DFT results

Formula; Symmetry; Case; Functional; Remark; Result
Ba2N2I; C2/c; -; HSE06 hybrid DFT; -; electronic density of states near the Fermi level (within about 0.2 eV) 0.168 states/eV per atom
hcp Rb; -; -; MS2; -; "electronic density of states near the Fermi level (within about 0.2 eV) 0.882 states/eV per atom; mean magnitude of the group velocity on the Fermi surface 7.431 10⁵ m/s"
IrHf; P4/mmm; with the lattice vectors of NbIr; r2SCAN meta-GGA; -; "electronic density of states near the Fermi level (within about 0.2 eV) 0.686 states/eV per atom; mean magnitude of the group velocity on the Fermi surface 6.961 10⁵ m/s"
Ba2CuSi; R3m; -; AM05; -; "electronic density of states near the Fermi level (within about 0.2 eV) 0.770 states/eV per atom; mean magnitude of the group velocity on the Fermi surface 2.964 10⁵ m/s"
Ti3C; Immm; -; DFT-LDA; -; "electronic density of states near the Fermi level (within about 0.2 eV) 0.976 states/eV per atom; mean magnitude of the group velocity on the Fermi surface 2.179 10⁵ m/s"
SnMgSi2Sb4; I-4; -; HSE06 hybrid DFT; -; electronic density of states near the Fermi level (within about 0.2 eV) 0.165 states/eV per atom
Al3Cu3Ni2; P-62m; -; r2SCAN meta-GGA; -; electronic density of states near the Fermi level (within about 0.2 eV) 0.299 states/eV per atom
Hf4ZnP; I422; -; WC; -; electronic density of states near the Fermi level (within about 0.2 eV) 0.818 states/eV per atom
GaZrSc; P4/nmm; -; DFT (PBEsol); -; "electronic density of states near the Fermi level (within about 0.2 eV) 0.750 states/eV per atom; GH 45.46 GPa; Hill-averaged Young's modulus 116.8 GPa; elastic stiffness constant C11 146.8 GPa; elastic stiffness constant C12 40.38 GPa; elastic stiffness constant C13 77.49 GPa"
IrLaGe; P-6m2; -; DFT-LDA; -; "electronic density of states near the Fermi level (within about 0.2 eV) 0.994 states/eV per atom; mean magnitude of the group velocity on the Fermi surface 3.246 10⁵ m/s"
Ge4C; R3m; ε_biax = +3% in the (0001) plane, all other strains zero; DFT-LDA; -; electronic density of states near the Fermi level (within about 0.2 eV) 0.099 states/eV per atom
Zn2IrSr; R3m; -; vdW-DF; -; "electronic density of states near the Fermi level (within about 0.2 eV) 0.451 states/eV per atom; mean magnitude of the group velocity on the Fermi surface 4.581 10⁵ m/s; ħω_p (directional average) 4.079 eV; in-plane Drude plasma frequency 4.613 eV; Drude plasma energy ħω_p along the c axis 2.713 eV; mean ρ0 × λ over crystal directions 18.20 10⁻¹⁶ Ω m²"
In2GaSb3; P3m1; -; SCAN; -; electronic density of states near the Fermi level (within about 0.2 eV) 0.037 states/eV per atom
LaN2; I4/mmm; -; HSE06 hybrid DFT; -; "electronic density of states near the Fermi level (within about 0.2 eV) 0.506 states/eV per atom; mean magnitude of the group velocity on the Fermi surface 5.676 10⁵ m/s"
Hf4CN2; I-4m2; -; HSEsol; -; electronic density of states near the Fermi level (within about 0.2 eV) 0.461 states/eV per atom
Sn6SiC; P3m1; (0001) biaxial strain, ε = +1.5%; BEEF-vdW; -; "electronic density of states near the Fermi level (within about 0.2 eV) 0.301 states/eV per atom; elastic strain energy 3.114 meV atom⁻¹; mean in-plane stress σ∥ (positive = tensile) 1.174 GPa"
Mo2TiNbSi4; Pm; -; DFT (PBEsol); -; "electronic density of states near the Fermi level (within about 0.2 eV) 0.562 states/eV per atom; GH 107.6 GPa; Hill-averaged Young's modulus 273.9 GPa; Poisson's ratio from the Hill-averaged bulk and shear moduli 0.272; polycrystalline P-wave velocity 7.311 km/s; vt (polycrystal) 4.091 km/s"
AlAu; P2_13; with the lattice vectors of PtAl; r2SCAN meta-GGA; -; electronic density of states near the Fermi level (within about 0.2 eV) 0.175 states/eV per atom
Al4Cu3Ru; Cmmm; -; r2SCAN+SOC; -; electronic density of states near the Fermi level (within about 0.2 eV) 0.314 states/eV per atom
InCo2Ti; Fm-3m; -; DFT (PBEsol); -; "electronic density of states near the Fermi level (within about 0.2 eV) 0.462 states/eV per atom; mean magnitude of the group velocity on the Fermi surface 3.277 10⁵ m/s; spin polarisation in the vicinity of the Fermi level 69.18 %; highest spin magnetic moment among all atomic sites 0.637 μB"
Sn2NiAuPd; P3m1; (10-10) biaxial strain, ε = +1%; MS-PBEl; -; electronic density of states near the Fermi level (within about 0.2 eV) 0.393 states/eV per atom
InGeGaTe3; I4mm; -; HSE06 hybrid DFT; doubtful: the average over energy may be far from the value at the Fermi level itself, and can even change the other way; electronic density of states near the Fermi level (within about 0.2 eV) 0.325 states/eV per atom
NbHfSc2O; P4/mmm; -; DFT (PBEsol); -; "electronic density of states near the Fermi level (within about 0.2 eV) 0.761 states/eV per atom; GH 71.20 GPa; Hill-averaged Young's modulus 181.1 GPa; elastic stiffness constant C11 199.6 GPa; elastic stiffness constant C12 98.51 GPa; elastic stiffness constant C13 97.47 GPa"
Cu5Ge; R32; (0001) biaxial strain, ε = +0.8%; HSE06 hybrid DFT; -; "electronic density of states near the Fermi level (within about 0.2 eV) 0.237 states/eV per atom; elastic strain energy 1.313 meV atom⁻¹; mean in-plane stress σ∥ (positive = tensile) 1.960 GPa"
Ag3LaSi; Cm; with the lattice vectors of LaAg3Ga; BEEF-vdW; -; electronic density of states near the Fermi level (within about 0.2 eV) 0.466 states/eV per atom
Ta3HfP4; Pm-3m; -; HSE06 hybrid DFT; doubtful; electronic density of states near the Fermi level (within about 0.2 eV) 0.456 states/eV per atom
Al2CuAg; I-4m2; -; r2SCAN meta-GGA; -; "electronic density of states near the Fermi level (within about 0.2 eV) 0.336 states/eV per atom; mean magnitude of the group velocity on the Fermi surface 9.717 10⁵ m/s; ħω_p (directional average) 7.966 eV; in-plane Drude plasma frequency 8.233 eV; Drude plasma energy ħω_p along the c axis 7.404 eV; mean ρ0 × λ over crystal directions 8.316 10⁻¹⁶ Ω m²"
Ba4SbP; P4/mmm; -; DFT (PBEsol); -; "electronic density of states near the Fermi level (within about 0.2 eV) 0.717 states/eV per atom; GH 10.96 GPa; Hill-averaged Young's modulus 29.17 GPa; elastic stiffness constant C11 45.43 GPa; elastic stiffness constant C12 25.11 GPa; elastic stiffness constant C13 15.85 GPa"
Cr3Si; Fm-3m; [001] axis strained uniaxially by -0.8%; DFT (PBEsol); -; "electronic density of states near the Fermi level (within about 0.2 eV) 0.848 states/eV per atom; mean magnitude of the group velocity on the Fermi surface 2.950 10⁵ m/s; spin polarisation in the vicinity of the Fermi level -2.35 %; highest spin magnetic moment among all atomic sites 0.623 μB; elastic strain energy 0.409 meV atom⁻¹; uniaxial stress (+ tensile, − compressive) -1.246 GPa"
AgSeF6; Fm-3m; -; DFT (PBEsol); -; "electronic density of states near the Fermi level (within about 0.2 eV) 0.149 states/eV per atom; GH 13.63 GPa; Hill-averaged Young's modulus 37.57 GPa; elastic stiffness constant C11 104.4 GPa; elastic stiffness constant C12 25.13 GPa; elastic stiffness constant C44 5.36 GPa"
CuIrMoV; Pmmm; -; r2SCAN+SOC; -; "electronic density of states near the Fermi level (within about 0.2 eV) 0.603 states/eV per atom; mean magnitude of the group velocity on the Fermi surface 4.379 10⁵ m/s"
RuWV4; Cmmm; ε_biax = -3% in the (001) plane, all other strains zero; AM05; -; electronic density of states near the Fermi level (within about 0.2 eV) 0.473 states/eV per atom